Calculated properties

Task: estimate the r2SCAN+rVV10, for the best-conducting or the mean polarisation result for Sn₂RbSb₂ (R-3m).
Answer: threshold energy for interband transitions to give ε″ = 1 (most conductive or averaged polarisation) 0.41 eV

Q: What does r2SCAN+rVV10 give for GaHgSbTe (R3m) (temperature: 300, grain: 1)?
A: The Γ_4ph/Γ_total of heat-carrying phonons at 300 K (r2SCAN, BTE) is 31.2 % and the thermal-conductivity-weighted median phonon mean free path at 300 K from r2SCAN BTE calculations is 14.0 nm.

Q: What does DFT (r2SCAN) give for Cs2TcF6 (P-3m1)?
A: The bulk modulus B is 25 GPa.

Q: What does hybrid DFT (HSE06) give for SnCu₂Se₂S (Cc)?
A: The theoretical E_gap is 0.43 eV.

Q: What does r2SCAN, for the best-conducting or the mean polarisation give for CuCa₃ON₂ (P4/mmm)?
A: The lowest plasmon resonance energy (max-conductivity or avg. polarization) is 1.32 eV.

Q: What does r2SCAN, with independent particles give for La₂BC (C2/m)?
A: The film extinction coefficient at 193 nm is 1.52, the film refractive index at 193 nm is 1.34 and the absorber thickness for OD = 3 at λ = 193 nm is 72 nm.

Task: estimate the r2SCAN+DMFT at 600 K with a fixed double counting result for Ni₄Mn (Cmmm) (double counting: fixed, bands: r2scan, kelvin: 600).
Answer: sensitivity of the electrical resistivity to a factor-of-ten decrease in the assumed scattering rate 25 %, thermoelectric power factor S²σ of the paramagnetic phase at 600 K from DMFT 2.7 μW/(cm K²) and paramagnetic DMFT electronic thermal conductivity at 600 K 24.9 W m-1 K-1

In the lab, Mn4Ta2O9 (P-3c1) shows a density of 6.81 g/cm³ (hexagonal, Mn4Nb2O9 type, X-ray density).
Task: estimate the r2SCAN+U result for Mn4Ta2O9 (P-3c1).
Answer: crystallographic density D_x 6.84 g/cm3 and formation energy ΔE_cp relative to the most competing phases -15 meV/atom

Task: estimate the DFT (r2SCAN) result for Al₂InN₃ (P6₃mc).
Answer: r2SCAN high-frequency relative permittivity 5.12

Q: What does DFT (r2SCAN) give for the (100) surface of TcCo2In4 (P4/mmm)?
A: The work function φ is 4.24 eV.

Q: What does DFT (r2SCAN) give for Ti₃LiO₆ (Cm) (remark: the magnetic order is undecided)?
A: The magnetic moment is 0.10 μ_B/atom.

Task: estimate the DFT (r2SCAN) result for the (10-11) surface of SrIn2As2 (P63/mmc).
Answer: E_surf 0.73 J m-2